Computed values

DFT-PBEsol run on Ti2NbN3(001) slab [I4/mmm, No. 139], d_slab = 12.8 Å finished: DOS within ~0.2 eV of EF = 0.470 states/eV per atom
vdW-DF-C09 run on Nb2CN [P3m1], (11-20) surface, 6.6 Å film finished: DOS within ~0.2 eV of EF = 0.571 states/eV per atom
DFT-PBE run on TaGeSi(0001) slab [P3212, No. 153], d_slab = 8.9 Å finished: DOS within ~0.2 eV of EF = 0.698 states/eV per atom
DFT (LDA) run on TiN(110) slab, d_slab = 5.9 Å finished: DOS within ~0.2 eV of EF = 0.474 states/eV per atom